DFT results

Crystal & System & Functional & Remark & Harmonic wavenumber (intensity-weighted mean) [cm-1] \\
\hline
adsorbate-free Ru(0001) & band of the Ru-O stretch of O bonded to C and Ru (2 modes per cell) at the reacting site after the step W(CO)6 → W(CO)5* + CO*, 1.0 nm² surface cell & rev-vdW-DF2 & such values missed their lab check in r2SCAN+rVV10; the product may have lower forms & 315 \\